We ran r2SCAN on a hexagonal nickel monoselenide(10-10) slab (6.3 Å film) and found that its surface energy σ is 0.46 J/m2.